At the r2SCAN+SOC level, a Ru dopant on an Al site (RuAl) (site 2 of 2) in D022 TiAl3 (I4/mmm, #139) (substitution level 1/27) shows a DOS near EF (about ±0.4 eV) of 0.471 states/eV per atom.

At the DFT-LDA level, trigonal Pd2In3 (P-3m1, #164) shows a DOS near EF (about ±0.4 eV) of 0.280 states/eV per atom.

According to DFT (PBEsol), an Ag dopant on a Bi site (AgBi) in tetragonal Pt5GaBi (P4/mmm, #123) (substitution level 1/4) has a DOS near EF (about ±0.4 eV) of 0.537 states/eV per atom.

At the DFT-LDA level, a neutral In-on-La antisite in CaLa2InO (P4/mmm) (30-atom cell) shows a DOS near EF (about ±0.4 eV) of 0.567 states/eV per atom.

At the r2SCAN+rVV10 level, ScPdNiGa (F-43m) shows a DOS near EF (about ±0.4 eV) of 0.560 states/eV per atom.

According to HSEsol, an Ag dopant on a Rh site (AgRh) (next to 3 Ir and 9 Rh) in rhombohedral IrRh4 (R-3m, #166) (substitution level 1/28) has a DOS near EF (about ±0.4 eV) of 0.856 states/eV per atom.

According to HSE06 hybrid DFT, a neutral F interstitial defect (F(i)) in trigonal Ba3Nb2TiO9 (P-3m1, #164) (30 atoms per supercell) has a DOS near EF (about ±0.4 eV) of 0.173 states/eV per atom.

According to DFT (PBEsol), Zr5Ti3N8 (P4/mmm) has a DOS near EF (about ±0.4 eV) of 0.372 states/eV per atom.